α-cristobalite SiO2(101) with 4.9 single silanols per nm², etch step (*O)3SnF + HF(g) → (*O)2SnF2···*OH (HF adding across the Sn-O back bond; Sn in place of the reacting Si atom), 1.63 nm² cell by rev-vdW-DF2//r²SCAN+rVV10 (remark: r2SCAN+rVV10 missed its lab check on barriers; a lower adsorbed state, with the proton already passed, may exist) → activation barrier (from the adsorbed state) 0.28 eV
β-silicon nitride, gold incorporated on the silicon sublattice, charge 0, spin 1/2, about C1 symmetry, nucleus: N with 2 Si at 1.73 to 1.74 Å and 1 Au at 2.05 Å, 3.05 Å from the atom with the most spin by DD-PBE0 on HSE06 geometries (remark: the ground state is unsure; the sign means little, as η is near 1) → quadrupole coupling eQVzz/h of ¹⁴N 4.66 MHz
a-InGaZnO4 cooled at a rate of 3 × 10¹² K/s, O atom (bonded to 1 In, 1 Ga and 1 Zn; 3.51 Å from the defect) at interstitial H (charge -1; as a hydroxyl; nearest metals Ga at 2.6 Å, Ga at 2.6 Å, Zn at 3.1 Å, Zn at 3.1 Å and Zn at 3.2 Å) by r²SCAN (remark: not checked against measurements; a learned potential made the glass; metals trap two of the electrons, and in HSE06 such forms are almost never as stable as charge +1; includes a lasting rearrangement of the glass; without the cell's charged background, about 0.2 eV higher per unit of positive charge; with the core hole its sign may differ) → initial-state O 1s binding-energy shift (relative to its element's mean in the defect-free film) -0.19 eV, initial-state O 1s binding-energy shift (relative to the same atom without the defect) 0.29 eV
amorphous InZnO_x (In/Zn = 1/2), O atom (bonded to 1 In and 3 Zn at 1.95 to 2.13 Å), quenched sample no. 2, free of defects by LAK on r²SCAN geometries (remark: such values missed their lab check; a learned potential made the glass) → quadrupole coupling C_Q of ¹⁷O 1.67 MHz
aqueous Si–N cleavage of the Si(NHSiH3)F2-NHSiH3 cluster model of SiN_x with water as the reactant and H3PO4 as the promoter, 3 additional explicit water molecules, 1 M etchant, associative mechanism by ωB97M-V/SMD//B3LYP-D4 (remark: this method missed its lab check) → electronic energy of the third intermediate relative to the separated reactants (adduct) -69.8 kJ/mol, electronic energy of the fourth transition state relative to the separated reactants (Si-O forms) -49.3 kJ/mol, electronic energy of the fourth intermediate relative to the separated reactants (adduct) -111.5 kJ/mol, electronic energy of the fifth transition state relative to the separated reactants (H transfer) -103.1 kJ/mol, electronic energy of the fifth intermediate relative to the separated reactants (adduct) -126.5 kJ/mol, electronic energy of the sixth transition state relative to the separated reactants (Si-O breaks and 3 H transfers) -60.5 kJ/mol
reaction 6 Al(CH3CH(CH2)CH3)3(g) + Ru(C6H6)(chd)(g) → RuAl6(s) + chd(g) + C6H6(g) + 17/2 CH3CH(CH3)CH3(g) + 19/2 CH3C(CH2)CH3(g) + 1/2 H2(g), chd: 1,3-cyclohexadiene by CCSD(T) with measured sublimation enthalpies and rev-vdW-DF2's formation energy of the solid → reaction enthalpy at 298 K -2.06 eV
K at the Σ9 (221)[1-10] symmetric tilt grain boundary in fcc Au, one solute atom per 0.77 nm² by GGA-PBEsol (remark: the same calculation in r2SCAN missed its lab check) → segregation energy from a substitutional site in bulk Au (negative if bound) (most stable site) -0.95 eV
amorphous mixed oxide of indium, gallium and zinc in the atomic proportions 1:1:4, Ga atom (neighbours O at 1.84, 1.84 and 1.84 Å; H at 1.65 Å; nearest metal Zn at 3.09 Å; 1.65 Å from the defect) at an O vacancy holding one H (charge -1; as H on metal; the missing O was bonded to 2 Ga and 1 Zn; nearest metals Ga at 1.8 Å, Zn at 1.9 Å, Ga at 2.7 Å, Ga at 3.1 Å and Ga at 3.4 Å) by LAK ΔSCF on r²SCAN geometries (remark: not checked against measurements; a learned potential made the glass; it may ionize in a larger cell; metals trap two of the electrons, and in HSE06 such forms are almost never as stable as charge +1; without the cell's charged background, about 0.2 eV higher per unit of positive charge) → core-level Ga 2p binding-energy shift (relative to its element's mean in the defect-free film) -0.14 eV
Cu (fcc) sigma-9 (221)[1-10] symmetric tilt boundary containing Zn, Cu-site substitution at the site of greatest compression, GB area per solute 0.77 nm² by r²SCAN (remark: this method missed its lab check) → segregation energy from a substitutional site in bulk Cu (negative if bound) 0.04 eV
the gas-phase reaction YCl3(OMe2) → YCl3 + Me2O by r²SCAN-D4//PBE0-D3(BJ) (remark: not checked against measurements) → bond dissociation enthalpy at 298 K 132.6 kJ/mol
nickel monosilicide (Pnma), isolated [010] nanowire with a diameter of 0.43 nm, made, Ni2Si2 per period, 4 atoms in total by r²SCAN (remark: this method missed its lab check on elements' work functions; counted from a Fermi level inside its gap) → work function 4.75 eV
MoO2F2* + Si* → MoO2F* + SiF* step on the (110) surface of Mo by RPBE//rev-vdW-DF2 → activation barrier from the separately adsorbed reactants 0.48 eV
orthorhombic Hf0.5Zr0.5O2(100) on amorphous Al2O3, mean line of the regular O atoms inside the amorphous Al2O3 in a stack by PBEsol ΔSCF on HSE06 geometries (remark: one small model of the interface; the alloy is an ordered stand-in; includes this model's interface dipole) → core-level O 1s binding-energy shift (relative to the mean line inside the orthorhombic Hf0.5Zr0.5O2) 0.88 eV
gas-phase dissociation WMe → W + CH3 by r²SCAN-D4//ωB97X-D3(BJ) (remark: not checked against measurements; a ground state's spin is unsure) → bond dissociation energy at 0 K 2.54 eV
the reaction Ru(C6H6)(chd)* + O* → Ru(cyclo[CCHCHCHCHCH])(chd)* + OH* on Ru(10-15), chd: 1,3-cyclohexadiene by harmonic transition-state theory on rev-vdW-DF2 (remark: this method missed its lab check on barriers) → log10 of the forward rate constant in s⁻¹ (200 °C, per site at unit coverages) 1.6, log10 of the forward rate constant in s⁻¹ (300 °C, per site at unit coverages) 3.7, log10 of the forward rate constant in s⁻¹ (400 °C, per site at unit coverages) 5.2, log10 of the backward rate constant in s⁻¹ (300 °C, per site at unit coverages) -10.1
gas-phase dissociative ionization e⁻ + [AlMe2Cl]2 → AlMe2Cl⁺ + AlMe2Cl + 2 e⁻ by r²SCAN-D4//ωB97X-D3(BJ) (remark: not checked against measurements) → thermochemical threshold energy at 0 K 10.57 eV
gas-phase dissociation Si(NMe2)2(OEt) → Si(NMe2)2 + OEt by PBE0-D3(BJ)//ωB97X-D3(BJ) (remark: not checked against measurements; a structure keeps a stray imaginary mode) → bond dissociation energy at 0 K 2.84 eV
non-crystalline Al2O3 layer over a non-crystalline InGaZn4O7 underlayer, Al atom (bonded to 6 O at 1.83 to 2.03 Å; 2.1 Å into the amorphous Al2O3 from the interface) in a stack by PBEsol ΔSCF on HSE06 geometries (remark: atoms' shifts narrowly missed their lab check; one small model of the interface; the frozen core made Al's shifts 12% off in test molecules) → core-level Al 2p binding-energy shift (relative to the mean line inside the amorphous Al2O3) 0.52 eV, initial-state part of the Al 2p shift (relative to the mean line inside the amorphous Al2O3) 0.65 eV, final-state (screening) part of the Al 2p shift (relative to the mean line inside the amorphous Al2O3) -0.13 eV
amorphous Al2O3 with 7.2 F per nm², F atom (bonded to B, and to Al of the surface; one of 2 alike) of intact adsorbed BF3, coverage 0.90 per nm² by r²SCAN on r²SCAN+rVV10 geometries (remark: one small patch, and a learned potential made the glass; the surface is metastable, as it has a lower form; a bond of the surface opens) → Bader charge of F (ground state) -0.86 e, Bader charge of F (with the core hole, counting its charge) -0.05 e, adsorbate's gain of Bader electrons with the core hole (which overstates the charge transfer) 0.15, range of the initial-state F 1s shifts over the like atoms (highest less lowest) 0.26 eV
brookite TiO2(100) (Pbca, free-standing slab, 6 cation layers), Miller indices referred to a 9.2 × 5.4 × 5.1 Å cell, 1 NH3 adsorbed per 28 Å² surface cell on each side by LDA on r²SCAN+rVV10 geometries (remark: not checked against measurements; sensitive to the arrangement of H) → magnitude of the difference between its faces' vacuum levels 0.00 eV
boron interstitial in the subsurface region of C54-TiSi2(111) (Si-terminated), axes a < b < c, 1.5 B atoms/nm², most stable site 2.15 to 4.3 Å deep by rev-vdW-DF2 (remark: the clean surface is partly reconstructed) → vibrational frequency of B in the fixed host (lowest of three modes) 452 cm⁻¹, vibrational frequency of B in the fixed host (middle of three modes) 616 cm⁻¹, vibrational frequency of B in the fixed host (highest of three modes) 628 cm⁻¹
H interstitial in 1:4:1 (In:Ga:Zn) amorphous In-Ga-Zn oxide, site average, EF at the conduction-band edge, referenced to ½H2 by HSE06 (relaxed in HSE06) (remark: a learned potential made the glass; not checked against measurements) → formation energy (charge +1) -0.26 eV, formation energy (charge -1, counting only the hydride at -1) 0.82 eV
amorphous mixed oxide of indium, gallium and zinc in the atomic proportions 5:1:3, O atom (bonded to 3 In and 1 Zn; 2.66 Å from the defect) at an O vacancy (charge +2; the missing O was bonded to 2 In and 2 Zn; nearest metals In at 2.4 Å, Zn at 2.5 Å, Zn at 2.5 Å, In at 2.7 Å and Zn at 3.0 Å) by r²SCAN (remark: not checked against measurements; a learned potential made the glass; without the cell's charged background, about 0.2 eV higher per unit of positive charge; with the core hole its sign may differ) → initial-state O 1s binding-energy shift (relative to its element's mean in the defect-free film) 0.05 eV, initial-state O 1s binding-energy shift (relative to the same atom without the defect) 0.42 eV
(NH2 + H)/Si(100)-(2×1) with one pair on every dimer and all pairs oriented alike along the row, band of the antisymmetric N-H stretch of weakly hydrogen-bonded NH2 bonded to Si (one mode per cell) at the reacting site after the step N-H* + MoO2Cl2 → N-MoO2Cl* + HCl, simulation cell of 1.2 nm² by GGA-PBEsol (remark: the product may have lower forms) → harmonic wavenumber 3527 cm-1